GGA-PBEsol run on Cs2KRbCa4Sb4 [I4mm], -0.5% uniaxial strain along [100] finished: static relative permittivity = 12
r²SCAN run on orthorhombic CaMgSn₂O₆ [Imm2] finished: static relative permittivity = 23
r²SCAN+D3(BJ)-ATM run on Ca5Se4Te [I4/m], -3% biaxial strain in the (001) plane finished: static relative permittivity = 11
GGA-PBEsol run on CsCl3 [R-3m] finished: static relative permittivity = 9
GGA-PBEsol run on monoclinic Be₂Sn₂PAs₃ [C2] (remark: doubtful) finished: static relative permittivity = 15
GGA-PBEsol run on monoclinic BaSr₅S₂Se₄ [C2/m] finished: static relative permittivity = 12
GGA-PBEsol run on tetragonal Mg₂AgGaTe₄ [I4̄2m] (remark: doubtful) finished: static relative permittivity = 10
r²SCAN run on hexagonal BaZnBO₃F [P6̄], +3% biaxial strain in the (11-20) plane, other dimensions held finished: static relative permittivity = 14
GGA-PBEsol run on Ba3SrHf2S8 [C2] finished: static relative permittivity = 10
r²SCAN run on Ga3AlP2As2 [R3m], +3% biaxial strain in the (11-20) plane, other dimensions held (remark: doubtful) finished: static relative permittivity = 13
GGA-PBEsol run on La2Pd2O5 [P42/m] finished: static relative permittivity = 19
GGA-PBEsol run on Li4HF3 [Pm-3m], +0.75% shear strain between [110] and [001] finished: static relative permittivity = 10
GGA-PBEsol run on rhombohedral cesium hexachloroniobate(V) [R3̄] finished: static relative permittivity = 9
GGA-PBEsol run on CsRbMg2P2 [P4mm] finished: static relative permittivity = 12
r²SCAN run on orthorhombic BeZn₃SeTe₃ [Pmm2] finished: static relative permittivity = 10
GGA-PBEsol run on rhombohedral NaAg₂AlF₆ [R3̄] finished: static relative permittivity = 10
r²SCAN run on trigonal LiHgBiF₆ [P3], -0.5% uniaxial strain along [0001] finished: static relative permittivity = 33
r²SCAN run on monoclinic Ca₂AlGa₃Te₈ [Pm] (remark: doubtful) finished: static relative permittivity = 15
GGA-PBEsol run on trigonal Ca₂CN₂F₂ [P3̄m1] finished: static relative permittivity = 8
GGA-PBEsol run on orthorhombic K₂PdO₂ [Immm] finished: static relative permittivity = 9
r²SCAN run on orthorhombic ordered Cs₀.₅Li₀.₅I [Immm] finished: static relative permittivity = 6
GGA-PBEsol run on CdGa4P4Se [R3m], +1% uniaxial strain along [0001], other dimensions held (remark: doubtful) finished: static relative permittivity = 13
PBEsol+D3(BJ)-ATM run on tetragonal CuScCl₄ [I4̄] finished: static relative permittivity = 6
GGA-PBEsol run on monoclinic Al₃InGa₂As₂P₄ [C2] finished: static relative permittivity = 12